DFT results

At the GLLB-SC level, Bi4S4ICl3 in Pm shows a calculated band gap Eg of 3.00 eV.
At the PBE level, rutile-type IrO2 (001) (6.3 Å film) (remark: doubtful: it includes the strain energy of another functional's geometry) shows an E_surf of 2.29 J/m2.
At the PBEsol level, Mg2ZnAl2Si3N8 in Pm shows a harmonic average of the effective mass of holes over crystal directions of 0.975 m_e and a mixing enthalpy with respect to Pm Zn3Al2Si3N8 and Pm Mg3Al2Si3N8 of -1.187 meV atom⁻¹.
According to WC, a neutral Ti vacancy in Hf2TiC3 in P-3m1 (24-atom cell, from the pure elements) (remark: doubtful: it includes the strain energy of another functional's geometry) has an energy of formation of 9.37 eV.
At the PBEsol level, RhPb2 (101) in I4/mcm (4.4 Å film) shows an E_surf of 0.78 J/m2.
At the PBE level, CoNiSi4 in R-3m shows a lattice parameter a of 3.803 Å and a c of 18.67 Å.
At the PBEsol level, SrCa2F6 (100) in I4/mmm (5.9 Å film) shows an EA of 1.01 eV.
At the PBE level, a sheet of Sn2Pt2Se5S3 shows a harmonic average of the effective mass of holes over crystal directions of 0.378 m_e.
At the PBEsol level, wurtzite AlP (10-10) (6.7 Å film) shows an E_surf of 0.85 J/m2.
According to HSE06, TiO2 in Pnma has a calculated band gap Eg of 4.71 eV. As measured, TiO2 (phase not stated) has a band gap of 3.0 eV (298 K).
At the PET-MAD-S 1.6 (machine-learned potential) level, an In-on-Zn substitution (In_Zn) (site 4 of 4) in MgCdZn4O6 in P3m1 (1 in 12) shows a substitution energy E_sub of 0.36 eV.
According to LDA, HfSiO4 (010) in Cmmm (6.5 Å film) has a calculated minimum direct band gap of 1.846 eV.